With TASK, we obtain for orthorhombic MgGeN$_{2}$ a calculated E$_{g}$^dir − E$_{g}$ (TASK) of 0.00 eV.

Calculations on Y3GaO6 (space group Cmc21) with TASK yield a calculated E$_{g}$^dir − E$_{g}$ (TASK) of 0.12 eV.